Relaxed structures from a DFT study of interstitial H in amorphous In-Sb oxide (In:Sb = 5:1)

They can include metastable forms and reference structures, such as a clean host or a free molecule. Learned potentials proposed many of the starting structures, and made any amorphous part.

A periodic cell (HIn50O100Sb10, charge +1), relaxed in r2SCAN:
161
Lattice="12.8033 0 0 0 12.8033 0 0 0 12.8033" pbc="T T T"
O 10.308 0.019 0.045
O 9.054 9.76 0.319
O 11.989 10.411 0.272
In 0.163 3.225 0.513
O 4.241 4.574 0.583
Sb 1.042 10.981 0.702
O 4.264 7.179 0.812
In 3.725 2.583 1.014
O 3.067 11.583 0.955
O 7.607 12.451 0.995
O 1.756 2.144 1.243
In 2.196 7.895 1.32
O 5.564 10.28 1.342
O 5.688 2.139 1.377
O 8.275 2.528 1.364
O 0.049 7.709 1.395
In 11.647 6.039 1.543
O 7.86 7.59 1.474
In 5.857 8.231 1.643
O 10.033 4.84 1.748
O 6.871 4.933 1.659
O 11.732 2.125 1.791
O 0.588 4.858 1.799
In 11.267 0.067 1.89
O 0.433 12.367 1.946
In 9.163 9.124 2.283
O 1.22 9.855 2.289
In 4.467 5.533 2.479
Sb 4.105 10.91 2.46
In 9.966 2.916 2.57
Sb 6.886 3.127 2.628
In 8.549 6.036 2.728
O 10.392 7.579 2.696
O 3.82 9.036 2.801
O 2.523 6.666 3.039
In 7.511 12.549 3.037
O 9.685 0.429 3.078
In 1.276 1.636 3.183
O 2.953 4.127 3.24
O 7.889 10.339 3.241
O 5.576 7.018 3.446
In 12.257 8.389 3.365
O 5.364 12.04 3.396
O 5.46 3.99 3.587
Sb 1.311 5.125 3.59
O 8.269 4.149 3.724
O 3.31 1.488 3.792
O 7.131 1.662 3.838
O 12.463 6.189 3.902
O 11.556 10.323 3.942
O 2.852 11.464 3.86
In 0.783 11.095 4.009
O 0.503 3.4 4.116
O 0.225 0.375 4.393
O 10.354 2.752 4.642
O 8.23 7.18 4.593
In 3.227 8.026 4.627
O 1.112 8.549 4.713
In 4.077 3.111 4.806
In 4.097 12.744 5.013
In 9.772 0.71 5.13
In 7.431 10.281 5.249
O 7.99 12.249 5.195
O 1.692 5.523 5.499
In 6.244 6.692 5.509
In 11.906 3.64 5.626
O 11.043 8.053 5.575
In 8.369 3.636 5.785
O 4.232 6.772 5.99
In 0.215 7.051 5.978
O 6.053 8.978 5.953
O 3.396 9.518 6.112
In 11.215 10.234 6.08
O 5.3 1.889 6.248
O 6.481 4.498 6.153
O 9.681 5.384 6.23
Sb 9.292 7.397 6.243
O 0.5 11.051 6.18
O 5.519 11.613 6.227
O 11.001 12.416 6.341
In 0.605 0.409 6.425
O 2.703 0.39 6.515
O 8.64 1.751 6.514
O 8.923 9.364 6.501
O 3.747 4.071 6.635
In 7.003 0.518 6.821
O 0.545 2.574 6.814
O 12.313 5.326 6.956
O 7.632 6.958 7.206
In 1.746 4.269 7.33
Sb 4.964 9.983 7.269
In 1.804 10.002 7.376
O 10.798 3.357 7.506
O 0.452 8.403 7.515
Sb 5.428 3.5 7.582
Sb 10.62 5.225 8.036
In 3.896 6.542 8.062
O 10.314 7.199 8.055
In 3.88 0.38 8.204
O 10.76 10.233 8.213
O 3.561 11.008 8.203
O 8.482 12 8.189
O 7.079 2.845 8.275
O 12.683 0.383 8.418
O 4.638 8.425 8.433
In 10.511 12.44 8.39
O 2.011 5.929 8.533
O 5.883 0.356 8.57
O 5.497 5.254 8.6
O 4.147 2.528 8.733
In 12.283 2.478 8.746
In 8.553 9.773 8.718
O 6.374 10.266 8.734
O 8.974 4.771 9.054
In 11.96 8.681 9.1
In 7.364 6.157 9.202
O 10.414 1.668 9.393
O 1.157 3.409 9.447
O 0.995 10.187 9.433
O 11.623 5.19 9.681
O 2.599 0.41 9.886
In 8.339 2.836 9.88
O 7.773 8.09 9.88
In 7.112 12.214 9.851
In 0.733 12.157 10.001
In 2.938 2.581 10.395
In 5.506 8.896 10.369
In 0.987 5.514 10.501
O 0.453 7.649 10.521
O 11.235 12.243 10.472
O 3.765 7.453 10.584
In 2.299 8.953 10.641
O 10.78 9.038 10.81
O 8.36 10.761 10.751
O 8.488 0.857 10.927
O 2.941 4.601 10.951
O 3.934 10.27 10.989
Sb 10.452 1.169 11.307
O 6.872 2.968 11.408
O 8.406 5.794 11.447
O 5.683 5.96 11.374
In 10.436 5.101 11.475
O 9.907 3.029 11.584
In 3.723 12.268 11.643
O 5.926 12.368 11.638
O 12.434 1.679 11.662
In 10.277 10.846 11.783
H 0.14 0.895 11.985
O 3.764 1.564 12.01
Sb 3.846 6.002 11.991
In 8.561 7.886 11.997
O 1.282 12.179 11.993
O 12.438 4.774 12.107
O 6.549 8.795 12.196
In 12.201 8.338 12.27
In 6.89 4.707 12.444
O 2.034 6.518 12.455
O 10.601 6.941 12.568
O 1.607 9.33 12.571
In 7.049 1.296 12.671
In 7.066 10.798 12.693

A periodic cell (HIn50O100Sb10, charge +1), relaxed in HSE06:
161
Lattice="12.8033 0 0 0 12.8033 0 0 0 12.8033" pbc="T T T"
O 10.354 12.781 0.017
O 12.086 10.308 0.112
O 9.047 9.724 0.276
In 0.185 3.289 0.57
O 4.045 4.535 0.619
Sb 1.061 10.946 0.691
O 4.257 7.101 0.812
In 3.733 2.509 0.938
O 3.067 11.567 1.002
O 7.629 12.385 0.978
In 2.206 7.762 1.236
O 5.685 2.031 1.273
O 1.756 2.207 1.347
O 5.531 10.228 1.29
O 8.291 2.452 1.423
O 0.122 7.688 1.358
O 7.854 7.562 1.453
O 6.79 4.749 1.581
In 5.847 8.19 1.56
O 11.563 2.273 1.689
O 0.462 4.941 1.838
In 11.498 6.19 1.781
In 11.243 0.235 1.872
O 0.334 12.32 1.876
O 9.858 5.046 2.047
In 9.096 9.11 2.248
O 1.218 9.899 2.329
In 4.392 5.466 2.479
Sb 4.117 10.847 2.463
Sb 6.813 2.978 2.595
In 9.904 3.08 2.628
O 10.583 7.917 2.676
In 8.093 5.976 2.811
O 3.933 8.979 2.879
O 2.547 6.647 3.025
In 7.532 12.463 3.025
O 9.69 0.287 3.128
O 5.839 6.774 3.306
In 12.425 8.626 3.259
O 7.842 10.286 3.252
In 1.457 1.941 3.36
O 5.318 3.837 3.43
O 2.807 4.1 3.424
O 5.371 11.952 3.392
Sb 1.229 5.213 3.625
O 6.985 1.521 3.798
O 8.072 4.042 3.777
O 3.422 1.513 3.875
O 12.447 6.338 3.882
In 0.791 11.338 3.949
O 2.881 11.408 3.875
O 0.323 3.542 4.125
O 11.695 10.435 4.08
O 0.368 0.566 4.394
O 8.218 7.206 4.61
In 3.129 8.075 4.646
O 10.289 2.724 4.651
O 1.106 8.548 4.754
In 4.153 3.132 4.919
In 4.111 12.695 4.995
In 9.767 0.664 5.146
O 7.991 12.19 5.211
In 7.467 10.224 5.263
O 1.619 5.637 5.517
In 6.223 6.727 5.492
O 10.945 8.085 5.594
In 11.788 3.624 5.678
In 8.242 3.629 5.856
O 4.211 6.769 5.875
In 0.076 7.115 5.94
O 6.012 8.994 5.936
O 6.337 4.508 6.088
O 3.375 9.476 6.186
In 11.438 10.212 6.163
O 0.634 11.182 6.173
O 5.363 1.955 6.329
O 9.615 5.35 6.274
Sb 9.257 7.392 6.265
O 5.491 11.626 6.262
In 0.7 0.484 6.449
O 11.045 12.435 6.361
O 2.794 0.48 6.522
O 8.595 1.733 6.486
O 8.813 9.3 6.601
O 3.693 4.071 6.732
In 7.012 0.453 6.794
O 0.516 2.625 6.79
O 12.245 5.364 6.923
O 7.586 6.89 7.171
In 1.662 4.366 7.293
Sb 4.957 9.976 7.284
O 0.225 8.619 7.387
In 1.807 10.047 7.398
O 10.802 3.382 7.593
Sb 5.424 3.529 7.632
In 3.885 6.541 7.945
Sb 10.602 5.256 8.058
O 10.25 7.2 8.053
In 3.961 0.383 8.205
O 7.178 3.1 8.247
O 10.76 10.237 8.226
O 3.586 11.032 8.196
O 8.499 11.986 8.194
O 12.738 0.398 8.427
O 4.626 8.4 8.42
In 10.529 12.419 8.383
O 1.994 6.023 8.496
O 5.969 0.415 8.578
O 5.47 5.303 8.583
In 12.31 2.462 8.748
In 8.538 9.764 8.715
O 6.358 10.257 8.727
O 4.27 2.506 8.814
O 9.021 4.809 9.141
In 7.366 6.131 9.143
In 11.937 8.689 9.136
O 10.458 1.629 9.391
O 1.178 3.438 9.369
O 1.044 10.176 9.44
O 11.653 5.347 9.654
O 2.619 0.407 9.835
In 7.146 12.202 9.845
In 8.403 2.808 9.859
O 7.731 8.05 9.852
In 0.767 12.149 9.995
In 2.915 2.572 10.338
In 5.517 8.867 10.348
In 1.039 5.521 10.47
O 0.484 7.694 10.514
O 11.257 12.205 10.457
O 3.827 7.469 10.664
In 2.341 8.954 10.68
O 8.372 10.73 10.727
O 3.011 4.593 10.844
O 10.702 8.927 10.827
O 8.545 0.828 10.912
O 3.97 10.277 10.952
Sb 10.499 1.14 11.298
O 6.962 2.914 11.396
O 5.706 5.852 11.422
O 9.955 3.01 11.541
In 10.539 5.085 11.454
O 8.503 5.808 11.503
In 3.723 12.241 11.624
O 5.947 12.355 11.616
O 12.455 1.627 11.667
In 10.301 10.8 11.764
O 12.547 4.604 11.928
In 8.59 7.884 11.945
H 0.149 0.854 12.003
O 3.663 1.524 11.966
Sb 3.873 5.933 11.965
O 1.357 12.109 11.971
O 6.563 8.767 12.17
In 12.206 8.247 12.266
In 7.027 4.66 12.393
O 2.05 6.441 12.369
In 7.121 1.236 12.648
O 10.695 6.835 12.634
O 1.77 9.317 12.64
In 7.055 10.765 12.662

A periodic cell (HIn50O100Sb10, charge -1), relaxed in r2SCAN:
161
Lattice="12.8033 0 0 0 12.8033 0 0 0 12.8033" pbc="T T T"
In 0.189 3.039 0.308
O 9.156 9.803 0.379
O 4.178 4.776 0.475
O 11.97 10.976 0.623
O 4.245 7.348 0.821
Sb 1.138 11.105 0.865
In 3.668 2.819 1.056
O 7.526 12.559 1.093
O 1.783 2.082 1.202
O 3.177 11.694 1.151
O 8.283 2.56 1.323
O 5.635 2.282 1.402
O 7.982 7.609 1.411
O 5.63 10.321 1.499
O 11.725 2.02 1.604
O 10.117 4.781 1.571
O 6.873 4.994 1.556
In 11.757 6.008 1.628
O 0.13 7.764 1.64
In 2.267 8.063 1.553
In 5.983 8.271 1.556
O 0.657 4.74 1.676
In 11.298 12.736 1.713
O 0.601 12.496 2.139
In 9.268 9.111 2.307
In 4.505 5.626 2.42
O 1.342 9.95 2.411
In 10.03 2.851 2.461
Sb 6.924 3.225 2.566
In 8.655 6.045 2.609
Sb 4.178 10.948 2.635
O 10.409 7.487 2.729
O 3.847 9.056 2.925
O 9.783 0.377 3.046
O 3.033 4.044 3.059
O 2.595 6.6 3.091
In 7.551 12.59 3.117
In 1.281 1.546 3.156
O 5.709 7.061 3.32
O 8.018 10.341 3.288
Sb 1.341 5.019 3.494
O 5.545 4.143 3.589
O 8.335 4.226 3.622
O 5.419 12.094 3.561
In 12.217 8.172 3.678
O 7.209 1.791 3.821
O 12.428 5.958 3.814
O 3.262 1.438 3.934
O 0.522 3.308 4.029
O 11.673 10.188 4.102
In 0.781 11.176 4.084
O 2.929 11.388 4.09
O 0.219 0.412 4.519
O 8.298 7.236 4.525
O 10.386 2.745 4.554
In 4.191 3.09 4.681
In 3.256 8.047 4.693
O 1.164 8.287 4.903
In 9.887 0.65 5.095
O 7.984 12.231 5.231
In 4.117 12.771 5.199
In 6.333 6.671 5.343
In 7.541 10.225 5.295
O 1.669 5.312 5.43
In 11.935 3.7 5.549
In 8.427 3.526 5.637
O 11.121 7.929 5.632
O 4.322 6.658 5.809
O 6.03 8.997 5.892
O 6.57 4.4 6.135
O 9.635 5.338 6.145
O 5.331 1.797 6.175
Sb 9.323 7.365 6.214
In 11.393 10.094 6.247
O 0.588 11.07 6.235
In 0.538 6.956 6.416
O 3.362 9.293 6.4
O 5.454 11.571 6.399
O 11.036 12.347 6.361
In 0.581 0.425 6.534
O 8.693 1.674 6.452
O 3.842 4.032 6.514
O 8.985 9.31 6.575
O 2.679 0.26 6.715
O 0.485 2.575 6.801
In 7.056 0.467 6.92
O 12.24 5.314 6.973
O 7.587 6.942 7.063
In 1.876 4.061 7.224
O 10.744 3.31 7.391
Sb 5.024 9.878 7.372
Sb 5.476 3.405 7.506
O 0.23 8.648 7.587
In 1.788 10.09 7.557
In 3.947 6.482 7.85
Sb 10.498 5.147 7.977
O 1.955 6.015 8.101
O 10.186 7.094 8.057
O 7.05 2.645 8.256
O 10.802 10.301 8.28
O 8.448 11.977 8.257
In 3.84 0.248 8.388
O 4.91 8.192 8.442
In 10.48 12.474 8.371
O 12.632 0.484 8.494
O 5.463 5.154 8.542
O 3.601 10.812 8.454
O 5.833 0.329 8.636
O 4.096 2.541 8.639
In 12.18 2.577 8.831
O 6.395 10.237 8.81
In 8.629 9.739 8.932
O 8.808 4.754 8.962
In 7.274 6.201 8.997
O 10.276 1.664 9.337
O 1.246 3.459 9.294
In 11.913 8.86 9.374
O 11.497 4.843 9.617
O 0.96 10.447 9.587
In 8.283 2.874 9.891
O 7.558 8.017 9.883
In 7.078 12.249 9.936
O 2.583 0.555 10.016
In 0.858 5.416 10.203
O 0.329 7.418 10.305
In 0.568 12.549 10.303
In 3.018 2.766 10.368
In 5.566 8.817 10.451
O 10.043 8.975 10.486
O 11.133 12.183 10.466
O 3.588 7.825 10.716
O 2.879 4.899 10.801
In 2.478 9.601 10.754
O 8.392 0.949 10.924
O 8.249 10.859 10.918
O 4.238 10.527 11.185
Sb 10.421 1.19 11.263
O 12.376 1.652 11.282
O 5.534 6.231 11.312
O 6.805 3.121 11.397
O 8.506 5.873 11.549
H 12.135 9.518 11.476
O 9.838 3.048 11.571
In 10.485 5.049 11.632
In 10.393 10.741 11.819
In 3.776 12.514 11.818
O 5.925 12.586 11.75
O 12.572 4.645 11.939
In 8.649 7.973 11.906
O 3.803 1.842 12.023
Sb 3.681 6.273 11.981
O 1.566 12.067 12.052
In 6.783 4.926 12.314
In 12.758 7.941 12.306
O 6.627 8.876 12.286
O 1.898 6.728 12.636
O 10.915 6.915 12.56
In 7.053 1.418 12.682
O 1.656 9.431 12.699
O 10.133 0.078 12.788
In 7.079 10.91 12.769

A periodic cell (HIn50O100Sb10, charge -1), relaxed in HSE06:
161
Lattice="12.8033 0 0 0 12.8033 0 0 0 12.8033" pbc="T T T"
O 9.14 9.692 0.289
In 0.286 3.255 0.505
O 4.032 4.68 0.654
O 11.978 11.013 0.665
O 4.231 7.25 0.872
Sb 1.14 11.132 0.868
In 3.802 2.644 0.96
O 7.592 12.443 1.016
O 3.197 11.603 1.102
O 5.744 2.147 1.278
O 1.856 2.255 1.325
O 8.351 2.496 1.346
O 7.916 7.556 1.472
In 2.269 8.043 1.516
O 5.648 10.227 1.478
O 11.76 2.106 1.6
O 6.927 4.87 1.56
O 0.143 7.782 1.615
In 5.937 8.174 1.552
In 11.368 0.01 1.691
O 0.563 4.884 1.834
In 11.646 6.11 1.77
O 10.08 4.827 1.869
O 0.665 12.57 2.122
In 9.159 9.087 2.241
O 1.298 9.981 2.417
In 10.05 2.835 2.528
Sb 6.928 3.107 2.542
In 4.384 5.56 2.53
Sb 4.197 10.897 2.587
In 8.498 5.979 2.697
O 10.442 7.65 2.748
O 3.838 9.034 2.922
O 9.836 0.413 3.024
In 7.59 12.523 3.044
O 2.53 6.68 3.131
In 1.348 1.678 3.238
O 5.723 6.923 3.326
O 8.037 10.343 3.311
O 5.416 3.912 3.409
O 2.922 4.167 3.379
In 12.259 8.457 3.5
O 5.445 12.034 3.484
Sb 1.277 5.147 3.647
O 8.203 4.138 3.713
O 7.16 1.65 3.755
O 3.351 1.48 3.877
O 12.453 6.202 3.944
O 2.97 11.41 4.024
O 0.45 3.428 4.133
O 11.707 10.372 4.101
In 0.847 11.269 4.083
O 0.329 0.49 4.547
O 8.28 7.186 4.543
O 10.36 2.73 4.614
In 3.148 8.09 4.717
In 4.17 3.116 4.792
O 1.094 8.496 4.842
In 9.837 0.665 5.084
In 4.165 12.776 5.101
O 8.01 12.231 5.198
In 7.537 10.246 5.308
In 6.262 6.722 5.379
O 1.641 5.544 5.549
O 11.042 8.04 5.583
In 8.295 3.588 5.738
In 11.861 3.595 5.681
O 4.26 6.742 5.851
O 6.025 9.027 5.908
O 6.395 4.454 6.062
In 0.198 7.067 6.122
O 5.362 1.872 6.233
O 9.617 5.309 6.229
Sb 9.295 7.367 6.211
In 11.448 10.192 6.195
O 0.648 11.133 6.249
O 3.358 9.425 6.311
O 5.512 11.618 6.332
O 10.994 12.357 6.317
O 8.647 1.716 6.438
In 0.724 0.466 6.548
O 2.804 0.437 6.624
O 3.739 4.013 6.622
O 8.881 9.269 6.615
In 7.061 0.453 6.847
O 0.506 2.585 6.852
O 12.228 5.336 6.946
O 7.571 6.894 7.048
In 1.742 4.224 7.265
Sb 4.993 9.954 7.328
Sb 5.428 3.467 7.546
O 0.274 8.588 7.547
O 10.83 3.357 7.622
In 1.799 10.072 7.555
In 3.898 6.532 7.885
Sb 10.558 5.219 8.041
O 10.191 7.147 7.994
O 7.127 2.947 8.205
O 10.849 10.263 8.201
O 8.471 11.891 8.214
In 3.932 0.34 8.317
O 3.617 10.978 8.302
In 10.498 12.399 8.333
O 12.668 0.377 8.439
O 2.016 5.97 8.367
O 4.695 8.334 8.434
O 5.439 5.233 8.533
O 5.948 0.414 8.602
O 4.219 2.535 8.764
O 6.363 10.241 8.772
In 12.261 2.428 8.909
In 8.628 9.697 8.864
In 7.295 6.133 8.959
O 8.918 4.816 9.079
O 10.253 1.541 9.261
O 1.223 3.466 9.316
In 11.942 8.828 9.305
O 0.987 10.356 9.572
O 11.585 5.303 9.658
In 8.342 2.826 9.843
O 7.478 7.972 9.82
O 2.587 0.493 9.911
In 7.116 12.195 9.877
In 0.965 5.488 10.265
In 0.598 12.433 10.25
In 2.938 2.683 10.358
O 0.557 7.628 10.388
In 5.493 8.838 10.392
O 10.05 8.908 10.388
O 11.131 12.095 10.434
O 3.687 7.612 10.742
In 2.334 9.21 10.758
O 8.432 0.885 10.893
O 8.25 10.781 10.876
O 12.387 1.578 11.04
O 2.871 4.743 10.961
O 4.042 10.357 11.062
Sb 10.468 1.138 11.179
O 6.931 3.045 11.4
O 9.932 3.036 11.415
In 10.566 5.06 11.533
O 5.559 5.998 11.465
O 8.593 5.896 11.616
H 12.03 9.533 11.55
In 3.733 12.358 11.678
O 5.908 12.448 11.674
In 8.566 7.987 11.776
In 10.39 10.708 11.809
O 12.625 4.546 11.868
O 3.731 1.678 11.968
Sb 3.724 6.119 12.068
O 1.535 12.098 12.059
O 6.574 8.814 12.229
In 6.963 4.826 12.34
In 12.683 7.979 12.35
In 7.155 1.314 12.636
O 1.938 6.706 12.616
O 11.006 6.802 12.617
O 1.615 9.43 12.723
In 7.03 10.833 12.699
O 10.219 0.116 12.754

A periodic cell (HIn50O100Sb10, charge +1), relaxed in r2SCAN:
161
Lattice="12.8033 0 0 0 12.8033 0 0 0 12.8033" pbc="T T T"
O 10.353 0.034 0.024
O 12.055 10.419 0.246
O 9.093 9.782 0.344
In 0.145 3.111 0.356
O 4.253 4.578 0.574
O 4.28 7.183 0.82
Sb 1.068 10.907 0.832
In 3.717 2.598 1.045
O 3.059 11.561 1.008
O 7.634 12.457 1.022
O 1.741 2.011 1.152
In 2.217 7.854 1.336
O 5.699 2.157 1.384
O 8.304 2.53 1.375
O 0.069 7.688 1.386
O 5.573 10.284 1.361
In 11.742 5.96 1.49
O 7.891 7.598 1.472
O 6.896 4.938 1.646
In 5.887 8.23 1.643
O 10.079 4.828 1.73
O 11.76 2.099 1.76
O 0.636 4.725 1.775
In 11.262 0.053 1.875
O 0.432 12.327 1.995
In 9.188 9.126 2.308
O 1.213 9.785 2.389
In 4.493 5.532 2.478
Sb 4.127 10.897 2.502
In 10.007 2.918 2.573
Sb 6.909 3.144 2.626
In 8.614 6.044 2.708
O 10.408 7.565 2.682
O 3.837 9.021 2.829
O 2.548 6.633 3.05
O 9.701 0.432 3.085
In 7.516 12.562 3.058
In 1.252 1.632 3.151
O 2.973 4.079 3.189
O 7.904 10.344 3.252
O 5.617 7.012 3.432
In 12.259 8.329 3.4
O 5.37 12.05 3.424
O 5.484 4.005 3.602
Sb 1.324 5.082 3.572
O 8.302 4.164 3.711
O 3.287 1.471 3.8
O 7.154 1.685 3.844
O 12.485 6.15 3.849
O 2.862 11.43 3.902
O 11.572 10.287 3.967
O 0.526 3.366 4.14
In 0.785 11.08 4.087
O 0.25 0.37 4.414
O 10.385 2.754 4.65
O 8.264 7.177 4.589
In 3.226 8.028 4.652
In 4.086 3.1 4.791
O 1.119 8.511 4.754
In 4.09 12.745 5.043
In 9.772 0.716 5.135
O 7.979 12.26 5.208
In 7.439 10.286 5.259
O 1.696 5.491 5.488
In 6.273 6.692 5.491
O 11.084 8.028 5.595
In 11.936 3.627 5.665
In 8.392 3.639 5.769
O 6.053 8.981 5.942
O 4.257 6.757 5.967
In 0.27 7.054 6.047
In 11.202 10.226 6.097
O 5.292 1.869 6.242
O 6.506 4.487 6.164
O 9.699 5.377 6.234
Sb 9.316 7.388 6.245
O 3.381 9.491 6.181
O 0.488 11.062 6.232
O 5.506 11.608 6.255
O 10.992 12.405 6.335
In 0.595 0.443 6.45
O 8.645 1.759 6.516
O 8.949 9.362 6.486
O 2.692 0.328 6.559
O 3.766 4.067 6.624
In 7.002 0.525 6.852
O 0.562 2.583 6.864
O 12.325 5.341 6.97
O 7.644 6.966 7.198
In 1.77 4.256 7.349
Sb 4.978 9.967 7.289
O 10.838 3.362 7.54
In 1.809 10.072 7.456
Sb 5.436 3.488 7.578
O 0.482 8.449 7.579
Sb 10.628 5.228 8.046
In 3.919 6.536 8.034
O 10.318 7.2 8.066
In 3.867 0.357 8.242
O 10.741 10.245 8.228
O 8.473 12.01 8.183
O 7.058 2.787 8.287
O 3.588 10.976 8.274
O 12.652 0.436 8.423
O 4.714 8.385 8.441
In 10.499 12.474 8.378
O 2.02 5.965 8.505
O 5.869 0.331 8.605
O 5.508 5.238 8.603
O 4.133 2.515 8.721
In 8.556 9.776 8.72
O 6.391 10.267 8.742
In 12.277 2.513 8.881
O 8.969 4.767 9.037
In 11.973 8.748 9.139
In 7.375 6.164 9.197
O 10.333 1.666 9.363
O 1.206 3.461 9.446
O 0.976 10.318 9.547
O 11.635 5.178 9.696
O 2.587 0.403 9.944
In 8.343 2.822 9.878
O 7.775 8.097 9.885
In 7.155 12.237 9.871
In 0.635 12.325 10.103
In 2.964 2.607 10.405
In 5.543 8.883 10.382
In 1.004 5.545 10.499
O 0.476 7.693 10.544
O 11.229 12.235 10.45
O 3.765 7.507 10.621
In 2.312 9.016 10.655
O 10.771 9.049 10.837
O 8.367 10.755 10.761
O 2.976 4.636 10.927
O 8.511 0.852 10.973
O 3.98 10.289 11.021
Sb 10.515 1.223 11.293
O 12.404 1.784 11.37
O 6.857 2.967 11.403
O 8.401 5.814 11.433
O 5.694 5.994 11.372
In 10.424 5.101 11.479
O 9.843 3.064 11.575
In 3.85 12.278 11.623
O 5.984 12.383 11.665
In 10.28 10.877 11.784
O 3.751 1.559 12.033
Sb 3.861 6.024 11.991
In 8.587 7.897 12.007
O 12.436 4.822 12.147
O 1.298 12.281 12.147
O 6.577 8.808 12.219
In 12.186 8.33 12.283
In 6.892 4.713 12.426
O 2.041 6.509 12.462
H 1.341 0.36 12.578
O 10.598 6.939 12.571
O 1.683 9.364 12.619
In 7.119 1.319 12.692
In 7.102 10.803 12.723

A periodic cell (HIn50O100Sb10, charge +1), relaxed in HSE06:
161
Lattice="12.8033 0 0 0 12.8033 0 0 0 12.8033" pbc="T T T"
O 12.176 10.307 0.076
O 9.074 9.703 0.293
In 0.297 3.361 0.629
O 4.024 4.524 0.631
O 4.253 7.091 0.845
Sb 1.102 10.858 0.823
In 3.798 2.491 0.978
O 7.709 12.36 0.972
O 3.061 11.553 1.067
O 5.759 2.005 1.209
In 2.188 7.691 1.248
O 5.536 10.238 1.295
O 1.8 2.177 1.388
O 8.355 2.458 1.403
O 0.123 7.724 1.392
O 6.835 4.732 1.545
O 7.855 7.56 1.47
O 11.624 2.297 1.626
In 5.849 8.191 1.587
In 11.296 0.262 1.832
In 11.517 6.192 1.833
O 0.526 5 1.877
O 0.362 12.274 1.92
O 9.902 5.019 2.11
In 9.095 9.095 2.273
O 1.267 9.841 2.442
In 4.377 5.469 2.488
Sb 4.149 10.849 2.508
Sb 6.854 2.975 2.553
In 9.959 3.041 2.646
O 10.586 7.912 2.702
In 8.118 5.954 2.799
O 4.042 8.989 2.969
In 7.546 12.461 3.011
O 9.729 0.373 3.082
O 2.564 6.665 3.074
O 5.271 3.759 3.299
O 5.862 6.728 3.304
In 12.423 8.6 3.338
O 7.836 10.281 3.256
In 1.509 2.014 3.437
O 5.394 11.977 3.409
O 2.796 4.106 3.497
Sb 1.238 5.246 3.7
O 7.009 1.526 3.766
O 8.055 4.035 3.784
O 3.462 1.538 3.925
O 12.464 6.375 3.924
O 2.912 11.4 3.927
In 0.813 11.345 4.017
O 0.286 3.584 4.147
O 11.717 10.434 4.083
O 0.413 0.591 4.405
O 8.242 7.193 4.591
O 10.306 2.727 4.679
In 3.131 8.134 4.689
O 1.11 8.558 4.83
In 4.249 3.168 4.937
In 4.135 12.713 5.028
In 9.75 0.677 5.118
O 7.983 12.195 5.179
In 7.451 10.229 5.269
In 6.218 6.736 5.465
O 1.626 5.658 5.581
O 10.976 8.082 5.621
In 11.775 3.632 5.749
In 8.204 3.636 5.871
O 4.208 6.776 5.859
O 5.989 8.995 5.939
O 6.244 4.462 6.017
In 0.119 7.152 6.048
In 11.43 10.206 6.162
O 0.625 11.209 6.204
O 9.623 5.313 6.297
Sb 9.267 7.366 6.251
O 3.344 9.497 6.269
O 5.502 11.619 6.293
O 10.969 12.355 6.29
O 5.359 1.922 6.369
In 0.723 0.528 6.46
O 8.582 1.732 6.482
O 2.807 0.446 6.563
O 8.786 9.263 6.581
In 7.026 0.418 6.814
O 0.513 2.636 6.813
O 3.68 4.048 6.761
O 12.24 5.401 6.957
O 7.571 6.841 7.125
In 1.653 4.353 7.332
Sb 4.955 9.968 7.317
O 0.269 8.682 7.478
In 1.804 10.168 7.503
O 10.865 3.418 7.714
Sb 5.407 3.527 7.651
In 3.868 6.546 7.913
O 10.193 7.21 8.047
Sb 10.619 5.293 8.111
O 8.448 11.928 8.144
In 3.981 0.399 8.235
O 7.208 3.209 8.203
O 10.713 10.201 8.215
O 12.656 0.391 8.345
O 3.624 11.048 8.269
In 10.478 12.394 8.302
O 4.627 8.382 8.443
O 1.981 6.064 8.492
O 5.997 0.434 8.621
O 5.453 5.311 8.567
In 8.53 9.717 8.701
O 6.357 10.233 8.747
In 12.304 2.421 8.893
O 4.302 2.502 8.872
In 7.363 6.104 9.091
O 9.041 4.832 9.188
In 11.989 8.827 9.216
O 10.261 1.539 9.255
O 1.217 3.485 9.334
O 1.008 10.352 9.568
O 11.671 5.476 9.704
In 8.451 2.771 9.791
O 7.698 8.01 9.844
O 2.6 0.419 9.86
In 7.19 12.184 9.852
In 0.605 12.387 10.102
In 2.89 2.589 10.353
In 5.537 8.828 10.361
O 11.159 12.09 10.36
In 1.058 5.544 10.453
O 0.537 7.769 10.55
O 3.821 7.509 10.733
In 2.348 9.024 10.701
O 8.361 10.671 10.731
O 3.046 4.613 10.825
O 10.692 8.897 10.877
O 8.569 0.759 10.962
O 12.475 1.518 10.978
O 4.009 10.291 10.974
Sb 10.565 1.106 11.171
O 7.02 2.901 11.344
O 9.996 2.981 11.443
O 5.715 5.857 11.437
In 10.573 5.044 11.479
In 3.855 12.262 11.543
O 8.559 5.82 11.571
O 5.994 12.362 11.627
In 10.295 10.794 11.78
O 12.609 4.506 11.885
In 8.577 7.882 11.942
O 3.561 1.495 12.012
Sb 3.882 5.934 11.976
O 1.383 12.197 12.113
O 6.571 8.758 12.192
In 12.204 8.222 12.288
In 7.06 4.642 12.351
O 2.041 6.398 12.385
H 1.434 0.271 12.527
In 7.253 1.238 12.637
O 10.784 6.757 12.679
O 1.871 9.334 12.704
In 7.069 10.753 12.674
O 10.507 12.796 12.754
